Calculated properties

trigonal S4TaW (No. 164) by DFT-LDA => density of states within about 0.4 eV of the Fermi level 0.326 states/eV per atom
cubic AuLi3 (No. 225) by r2SCAN meta-GGA => density of states within about 0.4 eV of the Fermi level 0.308 states/eV per atom
TiP-type AsZr, neutral As vacancy defect (site 2 of 2), 32-atom host supercell by DFT-LDA => density of states within about 0.4 eV of the Fermi level 0.423 states/eV per atom
tetragonal C2La, Ce substitutional on La, 1 of 8 replaced by DFT-LDA (remark: doubtful) => density of states within about 0.4 eV of the Fermi level 0.567 states/eV per atom
rhombohedral GdH6La (No. 166), neutral Gd vacancy defect, 32-atom host supercell by GGA-PBEsol (remark: doubtful) => density of states within about 0.4 eV of the Fermi level 0.114 states/eV per atom, spin polarisation near the Fermi level 8.38 %
NiSi2 (Fm-3m), As substituting for Si, 1 in 16 by GGA-PBE => density of states within about 0.4 eV of the Fermi level 0.293 states/eV per atom
MoTaS4 (P-6m2), neutral Ta interstitial, 24-atom cell by GGA-PBE (remark: doubtful: the average over energy may be far from the value at the Fermi level itself, and can even change the other way) => density of states within about 0.4 eV of the Fermi level 0.280 states/eV per atom
trigonal Ga3InTe4 (No. 156) by DFT-LDA => density of states within about 0.4 eV of the Fermi level 0.043 states/eV per atom